Computed values

With r²SCAN+D3(BJ), we obtain for ordered ZnS₀.₅Se₀.₂₅Te₀.₂₅ [Pm, #6] a calculated bandgap energy of 1.46 eV.
Calculations on V3In [Pm-3n] with DFT (LDA) yield a DOS near E_F (about ±0.2 eV) of 1.912 states/eV per atom.
Measurements on La1 Ni1 (Cmcm) find a band gap of 0 eV (a metal, no gap). Calculations on La1 Ni1 [P2₁/m, #11] with HSEsol yield a calculated bandgap energy of 0.00 eV.
Calculations on Fe2 Ga2 S5 [P3̄m1, #164] (+1.2% [112̄0] uniaxial strain) with rMS-RPBEl (remark: not the ground state; doubtful: the gap is so narrow that the bands may be crossed or inverted) yield a calculated bandgap energy of 0.13 eV.
Calculations on O1 Sn2 Zr6 [P3̄m1, #164] with DFT (LDA) yield a DOS near E_F (about ±0.2 eV) of 0.912 states/eV per atom.
Calculations on Al1 O2 Pd1 [P6₃/mmc, #194] with SevenNet-l3i5 (machine-learned potential) yield a B_0 of 143 GPa.
Calculations on BeHg4Se5 [I-4] (+2% biaxial strain in the (001) plane) with DFT (PBEsol) (remark: without LO-TO splitting) yield a highest phonon wavenumber at q = 0 (without LO–TO splitting) of 438 cm-1.
With LDA (VWN), we obtain for Bi1 Li1 Ru1 Zr1 [F4̄3m, #216] a calculated bandgap energy of 0.33 eV.
With DFT (PBEsol), we obtain for ordered Sc₀.₈Ga₀.₂N [Immm, #71] a B_0 of 213 GPa.
Calculations on Heusler ZrNi₂In [Fm3̄m, #225] with DFT (LDA) yield a lowest zone-center optical phonon frequency (negative if imaginary) of 108.6 cm-1.
With r²SCAN+rVV10, we obtain for TaS₂ (tantalum disulphide) [R3̄m, #166] (biaxial ε_∥ = -1.6%, (0001) plane) a DOS near E_F (about ±0.2 eV) of 0.456 states/eV per atom, a mean magnitude of the group velocity on the Fermi surface of 5.659 10⁵ m/s, a strain-induced change in total energy of 6.930 meV/atom and a mean in-plane stress σ_∥ (positive = tensile) of -3.540 GPa.
With HSE06+D3(BJ), we obtain for Zr2S3Se [C2/m] a calculated minimum direct band gap of 1.283 eV and a harmonic mean of the directional hole effective masses of 0.458 m0.
With DFT (r2SCAN), we obtain for Al3P2As [I-4m2] (+0.5% biaxial strain in the (001) plane) (remark: without LO-TO splitting) a highest phonon wavenumber at q = 0 (without LO–TO splitting) of 445 cm-1.
Calculations on Mg1 Mn1 O2 Se2 Sr2 [Cm, #8] with HSEsol yield a conduction-band effective mass of 0.28 m0.
Calculations on Ag1 Cs1 F6 Se1 [P312, #149] (at the lattice parameters of CsKSeF₆) with DFT (r2SCAN) yield a lowest zone-center optical phonon frequency (negative if imaginary) of -138.3 cm-1, an orientationally averaged electronic relative permittivity ε_r,∞ of 2.223, a mean long-wavelength refractive index of 1.491 and a birefringence Δn (n_e − n_o) of -0.102.
Calculations on Mo2 Si4 Ta1 Ti1 [Pmm2, #25] (+3% strain along [010], no Poisson relaxation) with DFT (PBEsol) (remark: without LO-TO splitting) yield a highest phonon wavenumber at q = 0 (without LO–TO splitting) of 386 cm-1.
With DFT (r2SCAN), we obtain for AlBNP [P3m1] (+1.5% biaxial strain in the (0001) plane) a mean atomic volume of 11.7 Å3/atom.
With EAM (force field), we obtain for Co2 Pd5 Pt1 [I4/mmm, #139] a mean atomic volume of 13.9 Å3/atom.
Calculations on Nb1 Rh4 Sc1 [F4̄3m, #216] with hybrid DFT (HSE06) yield a ΔE_f of -0.50 eV per atom.
With rMS-RPBEl, we obtain for ordered W₀.₅Mo₀.₅S₀.₂₅Se₁.₇₅ [P3m1, #156] (remark: doubtful: it includes the strain energy of another functional's geometry) a ΔE_f of -0.53 eV per atom.
With DFT (PBEsol), we obtain for ordered SrMnSn₀.₂₅Ge₀.₇₅ [I4mm, #107] (remark: not the ground state) a B_0 of 38 GPa.
With RS-DDH, we obtain for Ga4 P4 S1 Zn1 [R3m, #160] a calculated bandgap energy of 2.25 eV.
With DFT (PBEsol), we obtain for NbZr3Ga2 [Fmm2] a ΔE_f of -0.46 eV per atom.
Calculations on ordered Rb₀.₅K₀.₅NaSe₀.₇₅S₀.₂₅ [I4mm, #107] with DFT (PBEsol) yield an ε_s of 9.7.
Calculations on W2Ru2CN [Pm] with WC yield a calculated bandgap energy of 0.00 eV.
With DFT (PBEsol), we obtain for N3 Ti1 W1 Zr1 [P6̄, #174] a B_0 of 303 GPa.
Calculations on Pt1 Se1 Te1 [C2/m, #12] with r²SCAN+D3(BJ) yield a distance from platinum to the closest atom in its first coordination shell of 2.522 Å and a maximum distance from Pt to its first-shell neighbors of 2.684 Å.
Calculations on Al4 Au1 Ca2 Pt5 [Cmmm, #65] with DFT (PBEsol) yield a Voigt–Reuss–Hill shear modulus of 68.47 GPa, a Young's modulus (Voigt–Reuss–Hill average) of 176.4 GPa, a highest zone-center phonon frequency of the computed cell of 424.9 cm-1, a ν_VRH of 0.288, a longitudinal wave velocity of the polycrystalline aggregate of 4.648 km s⁻¹ and an aggregate shear-wave velocity V_S of 2.535 km s⁻¹.
With DFT (PBEsol), we obtain for C1 Ga1 Nb1 Ti1 [P3̄m1, #164] a B_0 of 168 GPa.
Calculations on H6 Mg2 Sr1 [P4/mmm, #123] with vdW-DF-C09 yield a lowest zone-center optical phonon frequency (negative if imaginary) of 163.4 cm-1.
With DFT (PBEsol), we obtain for ordered Mg₀.₇₅Hg₀.₂₅S₀.₇₅Se₀.₂₅ [Cm, #8] a lowest zone-center optical phonon frequency (negative if imaginary) of 34.95 cm-1.
With DFT (r2SCAN), we obtain for Ba1 Li1 P1 [P6₃/mmc, #194] a mean atomic volume of 25.6 Å3/atom.